DFT results

Task: estimate the r2SCAN+D3(BJ)-ATM result for NaAlPo2 (I4/mcm).
Answer: CBM effective mass 0.26 mₑ

Task: estimate the HSE06+D3(BJ) result for LaSbS2F2 (Pmn2_1).
Answer: CBM effective mass 0.55 mₑ

Q: What does r2SCAN+D3(BJ) give for HfZrSnS6 (hafnium zirconium tin sulfide) (P312)?
A: The CBM effective mass is 0.54 mₑ.

Task: estimate the optB86b-vdW result for MgCdNb2S7 (magnesium cadmium niobium sulfide) (C2).
Answer: CBM effective mass 0.45 mₑ